DFT results

Ti substituting for Al at the coincidence interface of Al3Sc(111) with Ti-terminated TiN(111), substituting for Al 3.6 Å from the interface plane, one solute atom per 0.87 nm², matched at 1:4 surface cells, rotated by 0°, TiN strained by -3.4% and -3.4%
functional: r2SCAN meta-GGA
remark: not checked against measurements; an idealized interface, with no sites tried inside the TiN
solute binding energy relative to a substitutional site in bulk Al3Sc, negative if bound: -0.05 eV

Co substituting for Sc at the coincidence interface of Al3Sc(111) with two sheets of graphene, solute replacing Sc at its most open site, area per solute 0.87 nm², 3:16 surface unit-cell matching, misorientation 30°, graphene ε = 1.8% / 1.8%
functional: r²SCAN+rVV10
remark: not checked against measurements; an idealized interface, with no sites tried inside the graphene
solute binding energy relative to a substitutional site in bulk Al3Sc, negative if bound: -0.73 eV